Within r2SCAN+rVV10, a (101)-oriented NaPb2Se3 surface (space group Immm) is found to have a γ_surf of 0.46 J m-2.
Within r2SCAN+rVV10, ordered GaSb0.75As0.25 (space group P-43m) is found to have a total magnetic moment per atom of 0.00 μ_B/atom.
HoVO4 (space group I41/amd) was studied in the study of doping limits (r2SCAN, against HSE06's band edges), where its E_C − E_F at the n-type doping limit equals -0.911 eV and its p-type pinning energy relative to the VBM equals 0.90 eV.
Within HSE06 hybrid DFT, BiCdS2Br (space group C2/m) is found to have a computed band gap of 2.61 eV.
Ba16TiSn7O32 (space group C2/m) was studied in r2SCANh, where its total magnetic moment per atom equals 0.00 μ_B/atom.
wollastonite (CaSiO3) (space group P-1) was studied in r2SCAN meta-GGA, where its total magnetic moment per atom equals 0.00 μ_B/atom.
Within r2SCAN+rVV10, La2InSi2 (space group Pbam) is found to have a mass density of 5.89 g/cm³, an energy above the lowest-energy combination of other phases of -18 meV/atom, a cohesive energy of the solid of 4.93 eV/atom and a DOS at the Fermi level of 0.35 per eV per atom.
Within r2SCAN meta-GGA, Ca5Au2 (space group C2/c) (remark: another defect is cheaper) is found to have a lowest antisite pair formation energy of 2.11 eV.
Within r2SCAN meta-GGA, a (151)-oriented TiGaSi surface (space group Cmcm) is found to have an E_vac − E_F of 4.11 eV.
Within r2SCAN meta-GGA, Ta2Nb2Ru (space group R-3m) is found to have an atomic volume of 16.9 Å3/atom.
Within r2SCAN meta-GGA, a (131)-oriented ErCoGe2 surface (space group Cmcm) (remark: on (131), next to Co and Er) is found to have a r2SCAN final-state (FS) energy of H2 split into neighbouring adsorbates of -0.80 eV.
L12 TiIr3 (space group Pm-3m) was studied in r2SCAN meta-GGA, where its formation energy equals -0.78 eV/atom.
Within r2SCAN+rVV10, La5RuTe4 (space group I4/m) is found to have a mass density of 6.58 g/cm³, an energy above the lowest-energy combination of other phases of 15 meV/atom, a cohesive energy of the solid of 5.30 eV/atom and a DOS at the Fermi level of 0.86 per eV per atom.
a (0001)-oriented Ba4Cu surface (space group P6_3/mmc) was studied in r2SCAN+rVV10, where its γ_surf equals 0.35 J m-2.
Within r2SCAN+rVV10, MgCd2Te3 (space group I-4m2) is found to have a compression modulus of 41 GPa.
Li3NdTe3 (space group R-3) was studied in r2SCAN+rVV10, where its atomic volume equals 28.6 Å3/atom.
Within r2SCAN meta-GGA, a (001)-oriented W11Al4 surface (space group P-1) is found to have a γ_surf of 2.87 J m-2.
Within r2SCAN meta-GGA, Ni4Ga3Si (space group Im-3m) is found to have a modulus of elasticity in shear of 53 GPa and a Young's modulus (Y) of 146 GPa.
Within r2SCAN meta-GGA, the (101) surface of Ta2Nb3C4 (space group C2/m) is found to have a γ_surf of 2.09 J m-2.
Within r2SCAN meta-GGA, a (10-17)-oriented LiScO2 surface (space group R-3m) is found to have a γ_surf of 0.99 J m-2.
Ga8AsP7Se32 (space group I222) was studied in HSE06 hybrid DFT, where its computed band gap equals 2.07 eV.
Within r2SCAN meta-GGA, a (10-11)-oriented Rb2Pd(IO3)6 surface (space group R-3) (on: cation) is found to have a ΔE_ads(CO) at a metal/metalloid cation site of -0.18 eV, a ΔE_ads(H2O) at a metal/metalloid cation site of -0.77 eV and a cation-site adsorption energy of CO relative to that of H2O of 0.60 eV.
Within r2SCAN, against HSE06's band edges, the point defect Ti_Zr in polar orthorhombic ZrO2 is found to have a donor CTL below the CB minimum of 4.61 eV, an acceptor energy level E_A measured from the top of the valence band of 4.01 eV and a deepest defect energy level (above the VBM or below the CBM, whichever is closer) of 1.48 eV.
The neutral point defect Vac_Ni in NiAsO3 (space group P1) was studied in r2SCAN+U, where its vacancy-induced Δμ_tot equals 3.99 Bohr magnetons.
MgZn4S5 (space group P3m1) was studied in r2SCAN meta-GGA, where its mass density equals 3.67 g/cm³, its energy above the lowest-energy combination of other phases equals 16 meV/atom and its cohesive energy of the solid equals 3.33 eV/atom.
AgTaWO6 (space group R3) was studied in HSE06 hybrid DFT, where its computed smallest direct gap equals 3.21 eV and its computed band gap with SOC equals 3.00 eV.
Within GGA-PBEsol, Fe5Pd7 (space group P4/mmm) is found to have a mass density of 10.51 g/cm³, an energy above the lowest-energy combination of other phases of 26 meV/atom and a DOS at the Fermi level of 0.62 per eV per atom.
Within r2SCAN meta-GGA, TaRh (space group P4/mmm) is found to have a compression modulus of 257 GPa.
Nb6OsAl (space group Pm-3) was studied in r2SCAN meta-GGA, where its total magnetic moment per atom equals 0.00 μ_B/atom.
Within r2SCAN meta-GGA, Zr2TaGe2 (space group P4/mbm) is found to have a computed band gap of 0.00 eV.
Zn2Sn2AsP3 (space group C2) was studied in r2SCAN+rVV10, where its total magnetic moment per atom equals 0.00 μ_B/atom.
Within r2SCAN+D4, ThNI (space group P4/nmm) is found to have a total magnetic moment per atom of 0.00 μ_B/atom.